DFT results

r2SCAN run on trigonal Ti6ON2 (space group P-31m) finished: EFG Vzz (Ti) = 2.89 ×10²¹ V/m², η of the EFG at Ti = 0.44, Ti quadrupolar coupling constant CQ (absolute value) = 17.3 MHz, highest Ti NQR frequency = 3.63 MHz, EFG Vzz (O) = -0.54 ×10²¹ V/m², η of the EFG at O = 0.00
r2SCAN+rVV10 run on monoclinic BaCs2I4 (space group C2/m) finished: EFG Vzz (Cs) = 2.55 ×10²¹ V/m², η of the EFG at Cs = 0.16, Cs quadrupolar coupling constant CQ (absolute value) = 0.212 MHz, highest Cs NQR frequency = 0.045 MHz, EFG Vzz (Ba) = 4.92 ×10²¹ V/m², η of the EFG at Ba = 0.11
r2SCAN+rVV10 run on Cs2CaI3Br (space group Immm) finished: EFG Vzz (Cs) = -1.39 ×10²¹ V/m², η of the EFG at Cs = 0.23, Cs quadrupolar coupling constant CQ (absolute value) = 0.115 MHz, highest Cs NQR frequency = 0.025 MHz, EFG Vzz (Ca) = -0.81 ×10²¹ V/m², η of the EFG at Ca = 0.37
r2SCAN run on tetragonal Ir5TiSc2B2 (space group P4/mbm) finished: EFG Vzz (Sc) = 0.69 ×10²¹ V/m², η of the EFG at Sc = 0.78, Sc quadrupolar coupling constant CQ (absolute value) = 3.68 MHz, highest Sc NQR frequency = 0.738 MHz, EFG Vzz (Ti) = -0.88 ×10²¹ V/m², η of the EFG at Ti = 0.00
r2SCAN+U+rVV10 run on haydeeite (Cu3MgO6H6Cl2) finished: EFG Vzz (Cu) = -15.0 ×10²¹ V/m², η of the EFG at Cu = 0.12, Cu quadrupolar coupling constant CQ (absolute value) = 79.6 MHz, highest Cu NQR frequency = 39.9 MHz, EFG Vzz (Mg) = 1.25 ×10²¹ V/m², η of the EFG at Mg = 0.00
r2SCAN run on trigonal Mo4V3Ti2 (space group P-3m1) finished: EFG Vzz (Ti) = 0.47 ×10²¹ V/m², η of the EFG at Ti = 0.00, Ti quadrupolar coupling constant CQ (absolute value) = 2.83 MHz, highest Ti NQR frequency = 0.607 MHz
r2SCAN run on Mg5HfPd6 (space group Immm) finished: EFG Vzz (Hf) = -3.24 ×10²¹ V/m², η of the EFG at Hf = 0.81, Hf quadrupolar coupling constant CQ (absolute value) = 264 MHz, highest Hf NQR frequency = 52.7 MHz
r2SCAN run on tetragonal Sn2Sc5Sb (space group I4/mcm) finished: EFG Vzz (Sn) = 10.5 ×10²¹ V/m², η of the EFG at Sn = 0.60, EFG Vzz (Sb) = 1.38 ×10²¹ V/m², η of the EFG at Sb = 0.00, Sb quadrupolar coupling constant CQ (absolute value) = 18.1 MHz, highest Sb NQR frequency = 5.42 MHz
r2SCAN run on monoclinic NiNbHfGe2 (space group C2/m) finished: EFG Vzz (Hf) = -9.29 ×10²¹ V/m², η of the EFG at Hf = 0.12, Hf quadrupolar coupling constant CQ (absolute value) = 757 MHz, highest Hf NQR frequency = 162 MHz, EFG Vzz (Nb) = -4.73 ×10²¹ V/m², η of the EFG at Nb = 0.68
r2SCAN run on tetragonal Pd2Ni5Fe (space group I4/mmm) finished: EFG Vzz (Fe) = -0.50 ×10²¹ V/m², η of the EFG at Fe = 0.00, EFG Vzz (Pd) = 1.60 ×10²¹ V/m², η of the EFG at Pd = 0.00, Pd quadrupolar coupling constant CQ (absolute value) = 25.5 MHz, highest Pd NQR frequency = 7.66 MHz
r2SCAN run on RbPdRu2O8 (space group C2/m) finished: EFG Vzz (Rb) = -7.19 ×10²¹ V/m², η of the EFG at Rb = 0.26, Rb quadrupolar coupling constant CQ (absolute value) = 23.2 MHz, highest Rb NQR frequency = 11.7 MHz, EFG Vzz (Ru) = 5.47 ×10²¹ V/m², η of the EFG at Ru = 0.51
r2SCAN+rVV10 run on orthorhombic Ag2EuGeSe4 (space group I222) finished: EFG Vzz (Ge) = 1.64 ×10²¹ V/m², η of the EFG at Ge = 0.19, Ge quadrupolar coupling constant CQ (absolute value) = 7.78 MHz, highest Ge NQR frequency = 1.29 MHz, EFG Vzz (Se) = 28.4 ×10²¹ V/m², η of the EFG at Se = 0.55
r2SCAN run on trigonal OsBiCaO6 (space group P-31c) finished: EFG Vzz (Ca) = 0.70 ×10²¹ V/m², η of the EFG at Ca = 0.01, Ca quadrupolar coupling constant CQ (absolute value) = 0.689 MHz, highest Ca NQR frequency = 0.148 MHz, EFG Vzz (Bi) = 17.9 ×10²¹ V/m², η of the EFG at Bi = 0.00
r2SCAN+U run on KLiCeI5 (space group C2/c) finished: EFG Vzz (K) = 1.60 ×10²¹ V/m², η of the EFG at K = 0.57, K quadrupolar coupling constant CQ (absolute value) = 2.33 MHz, highest K NQR frequency = 1.23 MHz, EFG Vzz (Li) = 0.017 ×10²¹ V/m², η of the EFG at Li = 0.66
r2SCAN run on orthorhombic AlAu3 (space group Pmmn) finished: EFG Vzz (Al) = -1.28 ×10²¹ V/m², η of the EFG at Al = 0.63, Al quadrupolar coupling constant CQ (absolute value) = 4.53 MHz, highest Al NQR frequency = 1.28 MHz
r2SCAN run on rhombohedral Mo6CdSe8 (space group R-3) finished: EFG Vzz (Cd) = -17.5 ×10²¹ V/m², η of the EFG at Cd = 0.00, EFG Vzz (Mo) = 2.01 ×10²¹ V/m², η of the EFG at Mo = 0.60, Mo quadrupolar coupling constant CQ (absolute value) = 1.07 MHz, highest Mo NQR frequency = 0.303 MHz
r2SCAN run on tetragonal HfP2S6 (space group P42/m) finished: EFG Vzz (Hf) = 20.3 ×10²¹ V/m², η of the EFG at Hf = 0.00, Hf quadrupolar coupling constant CQ (absolute value) = 1651 MHz, highest Hf NQR frequency = 354 MHz, EFG Vzz (P) = 1.15 ×10²¹ V/m², η of the EFG at P = 0.21
r2SCAN run on tetragonal Sn3Rh4Sr2Ge (space group P-4m2) finished: EFG Vzz (Sr) = 0.94 ×10²¹ V/m², η of the EFG at Sr = 0.46, Sr quadrupolar coupling constant CQ (absolute value) = 6.94 MHz, highest Sr NQR frequency = 1.14 MHz, EFG Vzz (Ge) = -5.66 ×10²¹ V/m², η of the EFG at Ge = 0.00
r2SCAN run on orthorhombic Rh5Nb2Si (space group Pbam) finished: EFG Vzz (Nb) = -1.93 ×10²¹ V/m², η of the EFG at Nb = 0.94, Nb quadrupolar coupling constant CQ (absolute value) = 15.0 MHz, highest Nb NQR frequency = 2.31 MHz, EFG Vzz (Si) = 2.83 ×10²¹ V/m², η of the EFG at Si = 0.51
r2SCAN+rVV10 run on monoclinic Sr6TeSe5 (space group C2/m) finished: EFG Vzz (Te) = -0.27 ×10²¹ V/m², η of the EFG at Te = 0.03
r2SCAN+U+rVV10 run on monoclinic SnFeCl4 (space group P21/c) finished: EFG Vzz (Fe) = 18.3 ×10²¹ V/m², η of the EFG at Fe = 0.05, EFG Vzz (Sn) = -8.45 ×10²¹ V/m², η of the EFG at Sn = 0.29
r2SCAN run on CoIr5Ga6 (space group Cmmm) finished: EFG Vzz (Co) = -0.58 ×10²¹ V/m², η of the EFG at Co = 0.83, Co quadrupolar coupling constant CQ (absolute value) = 5.89 MHz, highest Co NQR frequency = 1.17 MHz
r2SCAN+rVV10 run on triclinic C8H21O4PS (space group P-1) finished: EFG Vzz (P) = 0.28 ×10²¹ V/m², η of the EFG at P = 0.77, EFG Vzz (S) = 5.99 ×10²¹ V/m², η of the EFG at S = 0.32, S quadrupolar coupling constant CQ (absolute value) = 10.1 MHz, highest S NQR frequency = 5.12 MHz
r2SCAN run on hexagonal SnPtLaH2 (space group P63/mmc) finished: EFG Vzz (La) = -3.15 ×10²¹ V/m², η of the EFG at La = 0.00, La quadrupolar coupling constant CQ (absolute value) = 15.7 MHz, highest La NQR frequency = 3.36 MHz, EFG Vzz (Sn) = 14.4 ×10²¹ V/m², η of the EFG at Sn = 0.00
r2SCAN run on tetragonal Al7MgBa2 (space group P-4m2) finished: EFG Vzz (Ba) = 3.64 ×10²¹ V/m², η of the EFG at Ba = 0.86, Ba quadrupolar coupling constant CQ (absolute value) = 20.8 MHz, highest Ba NQR frequency = 11.6 MHz, EFG Vzz (Mg) = -1.26 ×10²¹ V/m², η of the EFG at Mg = 0.00
r2SCAN run on Cs2Li2SiO4 (space group P-1) finished: EFG Vzz (Si) = -1.83 ×10²¹ V/m², η of the EFG at Si = 0.93
r2SCAN run on PdRhF6 (space group P21/c) finished: EFG Vzz (Rh) = -6.94 ×10²¹ V/m², η of the EFG at Rh = 0.57
r2SCAN+U run on trigonal TiCoTeO6 (space group P-31c) finished: EFG Vzz (Co) = 8.34 ×10²¹ V/m², η of the EFG at Co = 0.00, Co quadrupolar coupling constant CQ (absolute value) = 84.7 MHz, highest Co NQR frequency = 18.1 MHz, EFG Vzz (Ti) = 3.09 ×10²¹ V/m², η of the EFG at Ti = 0.00
r2SCAN run on spinel FeLu2S4 finished: EFG Vzz (Lu) = 3.19 ×10²¹ V/m², η of the EFG at Lu = 0.58, Lu quadrupolar coupling constant CQ (absolute value) = 269 MHz, highest Lu NQR frequency = 55.7 MHz, EFG Vzz (Fe) = 17.8 ×10²¹ V/m², η of the EFG at Fe = 0.00
r2SCAN+rVV10 run on monoclinic C16H12O2S2 (space group P21/c) finished: EFG Vzz (O) = 17.4 ×10²¹ V/m², η of the EFG at O = 0.72, O quadrupolar coupling constant CQ (absolute value) = 10.8 MHz, highest O NQR frequency = 2.99 MHz, EFG Vzz (S) = 18.5 ×10²¹ V/m², η of the EFG at S = 0.97
r2SCAN+rVV10 run on triclinic C3H4ON2S (space group P-1) finished: EFG Vzz (O) = -14.6 ×10²¹ V/m², η of the EFG at O = 0.27, O quadrupolar coupling constant CQ (absolute value) = 9.02 MHz, highest O NQR frequency = 2.67 MHz, EFG Vzz (S) = 20.1 ×10²¹ V/m², η of the EFG at S = 0.69
r2SCAN+rVV10 run on tetragonal ZnCdSe2 (space group I-42d) finished: EFG Vzz (Cd) = 2.01 ×10²¹ V/m², η of the EFG at Cd = 0.00, EFG Vzz (Zn) = -0.49 ×10²¹ V/m², η of the EFG at Zn = 0.00, Zn quadrupolar coupling constant CQ (absolute value) = 1.45 MHz, highest Zn NQR frequency = 0.435 MHz